Computed values

AgAl(SO4)2 (No. 12) | r2SCAN+rVV10 | wavenumber of the most intense Raman band in the region above 50 cm⁻¹ 1037 cm^-1 | Raman efficiency of the most intense line above 50 cm⁻¹ 61.0 10⁻⁹ per cm and steradian | Raman efficiency summed over all non-longitudinal modes above 50 cm⁻¹ 226.2 10⁻⁹ per cm and steradian | integrated intensity of the strongest Raman mode normalized to the total spectral area 27 % | maximum phonon frequency ω_max at the Gamma point (no NAC) 1295 cm^-1
BaSiF6 (No. 166) | r²SCAN | wavenumber of the most intense Raman band in the region above 50 cm⁻¹ 666 cm^-1 | Raman efficiency of the most intense line above 50 cm⁻¹ 18.1 10⁻⁹ per cm and steradian | Raman efficiency summed over all non-longitudinal modes above 50 cm⁻¹ 37.2 10⁻⁹ per cm and steradian | integrated intensity of the strongest Raman mode normalized to the total spectral area 49 % | maximum phonon frequency ω_max at the Gamma point (no NAC) 715 cm^-1
NaInO2 (R-3m) | r2SCAN+rVV10 | wavenumber of the most intense Raman band in the region above 50 cm⁻¹ 498 cm^-1 | Raman efficiency of the most intense line above 50 cm⁻¹ 140.1 10⁻⁹ per cm and steradian | Raman efficiency summed over all non-longitudinal modes above 50 cm⁻¹ 182.3 10⁻⁹ per cm and steradian | integrated intensity of the strongest Raman mode normalized to the total spectral area 77 % | maximum phonon frequency ω_max at the Gamma point (no NAC) 498 cm^-1